{"compound": "intermediate (IM) formed from MoO2Br2 and SiHCl en route to the insertion product MoO2(SiHBrCl)Br in the gas phase", "system": "spin singlet, original and newly formed bonds coexisting", "method": "ωB97X-D3(BJ)", "entropy relative to the separated reactants at 298 K and 1 bar [J/(mol K)]": -163.3, "q_Hirshfeld (first reactant fragment) [e]": -0.13}
{"compound": "Al(CH3)2Cl···NH2 pre-reaction complex for gas-phase abstraction leading to Al(CH2)(CH3)Cl + NH3", "system": "spin multiplicity 2", "method": "ωB97X-D3(BJ)", "entropy relative to the separated reactants at 298 K and 1 bar [J/(mol K)]": -128.6, "Al–N bond length (additional bond between the reactants) [Å]": 1.78, "Al-N Mayer bond order (extra bond between the reactants)": 1.19, "q_Hirshfeld (first reactant fragment) [e]": 0.18, "α minus β electron population on the first reactant's atoms": 0.92}
{"compound": "reactant complex of the gas-phase ligand exchange Cu(iPr-amd) + TiCl4 → CuCl + Ti(iPr-amd)Cl3", "system": "singlet; iPr-amd: N,N'-diisopropylacetamidinate", "method": "ωB97X-D3(BJ)", "entropy relative to the separated reactants at 298 K and 1 bar [J/(mol K)]": -174.5, "Cu–Ti bond length (additional bond between the reactants) [Å]": 2.62, "Cu-Ti Mayer bond order (extra bond between the reactants)": 0.38, "q_Hirshfeld (first reactant fragment) [e]": 0.08}
{"compound": "reactant complex of the gas-phase oxidative addition NbHCp2 + N2H4 → NbH(NH2)2Cp2", "system": "triplet electronic state", "method": "ωB97X-D3(BJ)", "entropy relative to the separated reactants at 298 K and 1 bar [J/(mol K)]": -130.9, "q_Hirshfeld (first reactant fragment) [e]": 0.04, "α minus β electron population on the first reactant's atoms": 1.96}
{"compound": "product complex of the gas-phase abstraction Ti(N(CH3)2)3Cp + OH → Ti(CH3NCH2)(N(CH3)2)2Cp + H2O", "system": "spin multiplicity 2", "method": "ωB97X-D3(BJ)", "entropy relative to the separated reactants at 298 K and 1 bar [J/(mol K)]": -130.9, "q_Hirshfeld (first reactant fragment) [e]": 0.18, "α minus β electron population on the first reactant's atoms": 1.00}
{"compound": "reactant-side complex (gas-phase ligand exchange, ReF6 + AlH(CH3)2 → ReHF5 + Al(CH3)2F)", "system": "spin multiplicity 2", "method": "ωB97X-D3(BJ)", "entropy relative to the separated reactants at 298 K and 1 bar [J/(mol K)]": -147.3, "q_Hirshfeld (first reactant fragment) [e]": 0.22, "α minus β electron population on the first reactant's atoms": 1.00}
{"compound": "an intermediate of the gas-phase ligand exchange Ta((CH3)3CN)(N(CH3)2)3 + BCl3 → Ta((CH3)3CN)(N(CH3)2)2Cl + BCl2N(CH3)2", "system": "singlet, with both the old and the new bonds", "method": "ωB97X-D3(BJ)", "entropy relative to the separated reactants at 298 K and 1 bar [J/(mol K)]": -204.5, "Ta–Cl bond length (additional bond between the reactants) [Å]": 2.87, "Ta-Cl Mayer bond order (extra bond between the reactants)": 0.30, "q_Hirshfeld (first reactant fragment) [e]": 0.13}
{"compound": "encounter complex Sb(N(CH3)2)3·Cl preceding the gas-phase abstraction that forms Sb(CH3NCH2)(N(CH3)2)2 + HCl", "system": "spin multiplicity 2", "method": "ωB97X-D3(BJ)", "entropy relative to the separated reactants at 298 K and 1 bar [J/(mol K)]": -99.5, "Sb–Cl bond length (additional bond between the reactants) [Å]": 2.43, "Sb-Cl Mayer bond order (extra bond between the reactants)": 0.88, "q_Hirshfeld (first reactant fragment) [e]": 0.28, "α minus β electron population on the first reactant's atoms": 1.00}
{"compound": "pre-reactive complex for the protonolysis reaction AlCl3 + CH3CH2OH → Al(CH3CH2O)Cl2 + HCl in the gas phase", "system": "multiplicity = 1", "method": "ωB97X-D3(BJ)", "entropy relative to the separated reactants at 298 K and 1 bar [J/(mol K)]": -156.5, "q_Hirshfeld (first reactant fragment) [e]": -0.32}
{"compound": "pre-reactive complex for the protonolysis reaction SiH2I2 + HN(CH3)2 → SiHI2N(CH3)2 + H2 in the gas phase", "system": "multiplicity = 1", "method": "ωB97X-D3(BJ)", "entropy relative to the separated reactants at 298 K and 1 bar [J/(mol K)]": -161.8, "q_Hirshfeld (first reactant fragment) [e]": -0.27}
{"compound": "product complex of the gas-phase protolysis Rh(C2H4)2(acac) + N2H4 → Rh(NH2NH)(C2H4)2 + Hacac", "system": "singlet; Hacac: acetylacetone (enol), acac: acetylacetonate", "method": "ωB97X-D3(BJ)", "entropy relative to the separated reactants at 298 K and 1 bar [J/(mol K)]": -152.1, "O–H bond length (additional bond between the reactants) [Å]": 1.61, "O-H Mayer bond order (extra bond between the reactants)": 0.16, "q_Hirshfeld (first reactant fragment) [e]": -0.11}
{"compound": "product complex of the gas-phase protolysis Ir(acac)(CO)2 + CH3SH → Ir(CH3S)(CO)2 + Hacac", "system": "singlet; Hacac: acetylacetone (enol), acac: acetylacetonate", "method": "ωB97X-D3(BJ)", "entropy relative to the separated reactants at 298 K and 1 bar [J/(mol K)]": -152.8, "q_Hirshfeld (first reactant fragment) [e]": 0.07}
{"compound": "prereactive complex in the gas-phase abstraction reaction of O atoms with Hf(CH3O)4 forming Hf(CH3O)3(HCHO) and OH", "system": "triplet electronic state", "method": "ωB97X-D3(BJ)", "entropy relative to the separated reactants at 298 K and 1 bar [J/(mol K)]": -99.4, "Hf–O bond length (additional bond between the reactants) [Å]": 2.30, "Hf-O Mayer bond order (extra bond between the reactants)": 0.34, "bond length d_O–O of the additional intermolecular bond between the reactants [Å]": 2.10, "Mayer bond order (MBO) of the additional O···O interaction between the reactants": 0.37, "q_Hirshfeld (first reactant fragment) [e]": 0.05}
{"compound": "intermediate complex in the ligand exchange W(CH3)3Br2 + Al(CH3)3 → W(CH3)4Br + Al(CH3)2Br in the gas phase", "system": "doublet, with both the old and the new bonds", "method": "ωB97X-D3(BJ) (ωB97X-V for some structures)", "entropy relative to the separated reactants at 298 K and 1 bar [J/(mol K)]": -204.5}
{"compound": "the product complex of the gas-phase ligand exchange W(CH3)6 + AlH3 → WH(CH3)5 + AlH2(CH3)", "system": "singlet", "method": "ωB97X-D3(BJ)", "entropy relative to the separated reactants at 298 K and 1 bar [J/(mol K)]": -161.0, "W–Al bond length (additional bond between the reactants) [Å]": 2.78, "W-Al Mayer bond order (extra bond between the reactants)": 0.48, "W–H bond length (additional bond between the reactants) [Å]": 1.83, "W-H Mayer bond order (extra bond between the reactants)": 0.53, "q_Hirshfeld (first reactant fragment) [e]": -0.12}
{"compound": "post-reactive complex in the gas-phase reaction of GaF2I with HI to give GaFI2 and HF", "system": "multiplicity = 1", "method": "ωB97X-D3(BJ)", "entropy relative to the separated reactants at 298 K and 1 bar [J/(mol K)]": -120.2, "q_Hirshfeld (first reactant fragment) [e]": -0.10}
{"compound": "the reactant complex of the gas-phase abstraction RhH(CO)4 + CF3 → Rh(CO)4 + CHF3", "system": "doublet", "method": "ωB97X-D3(BJ)", "entropy relative to the separated reactants at 298 K and 1 bar [J/(mol K)]": -130.5, "q_Hirshfeld (first reactant fragment) [e]": -0.03, "α minus β electron population on the first reactant's atoms": 0.01}
{"compound": "reactant complex of the gas-phase ligand exchange TaCp(CO)4 + Al(CH3)3 → Ta(CH3)(CO)4 + Al(CH3)2Cp", "system": "multiplicity = 1", "method": "ωB97X-D3(BJ)", "entropy relative to the separated reactants at 298 K and 1 bar [J/(mol K)]": -175.3, "O–Al bond length (additional bond between the reactants) [Å]": 2.18, "O-Al Mayer bond order (extra bond between the reactants)": 0.28, "q_Hirshfeld (first reactant fragment) [e]": 0.23}
{"compound": "the reactant complex of the gas-phase ligand exchange MoO(CH3)2Cl2 + Al(CH3)3 → MoO(CH3)3Cl + Al(CH3)2Cl", "system": "singlet", "method": "ωB97X-D3(BJ)", "entropy relative to the separated reactants at 298 K and 1 bar [J/(mol K)]": -169.0, "q_Hirshfeld (first reactant fragment) [e]": 0.23}
{"compound": "the reactant complex of the gas-phase protolysis MoH2(EtCp)2 + HCOOH → MoH(EtCp)2(HCOO) + H2", "system": "singlet", "method": "ωB97X-D3(BJ)", "entropy relative to the separated reactants at 298 K and 1 bar [J/(mol K)]": -160.2, "q_Hirshfeld (first reactant fragment) [e]": 0.08}
{"compound": "intermediate of the gas-phase addition Nb((CH3)3CN)(N(CH3)2)3 + BH3 → NbH(BH2NC(CH3)3)(N(CH3)2)3", "system": "spin singlet, original and newly formed bonds coexisting", "method": "ωB97X-D3(BJ)", "entropy relative to the separated reactants at 298 K and 1 bar [J/(mol K)]": -162.4, "Nb–B bond length (additional bond between the reactants) [Å]": 2.55, "Nb-B Mayer bond order (extra bond between the reactants)": 0.18, "q_Hirshfeld (first reactant fragment) [e]": 0.35}
{"compound": "product complex of the gas-phase abstraction Rh(C2H4)2(acac) + O → Rh(CH3C(O)CHC(CH2)O)(C2H4)2 + OH", "system": "triplet; acac: acetylacetonate", "method": "ωB97X-D3(BJ)", "entropy relative to the separated reactants at 298 K and 1 bar [J/(mol K)]": -116.2, "Rh–O bond length (additional bond between the reactants) [Å]": 2.10, "Rh-O Mayer bond order (extra bond between the reactants)": 0.85, "q_Hirshfeld (first reactant fragment) [e]": 0.44, "α minus β electron population on the first reactant's atoms": 1.75}
{"compound": "product complex of the gas-phase ligand exchange Ti(CH3)2Cp2 + AlCl3 → Ti(CH3)Cp2Cl + Al(CH3)Cl2", "system": "multiplicity = 1", "method": "ωB97X-D3(BJ)", "entropy relative to the separated reactants at 298 K and 1 bar [J/(mol K)]": -167.6, "q_Hirshfeld (first reactant fragment) [e]": 0.22}
{"compound": "reactant-side complex (gas-phase ligand exchange, TiH3Br + AlH3 → TiH4 + AlH2Br)", "system": "multiplicity = 1", "method": "ωB97X-D3(BJ)", "entropy relative to the separated reactants at 298 K and 1 bar [J/(mol K)]": -144.4, "Ti–Al bond length (additional bond between the reactants) [Å]": 2.46, "Ti-Al Mayer bond order (extra bond between the reactants)": 0.62, "Ti–H bond length (additional bond between the reactants) [Å]": 1.95, "Ti-H Mayer bond order (extra bond between the reactants)": 0.31, "H–Al bond length (additional bond between the reactants) [Å]": 1.68}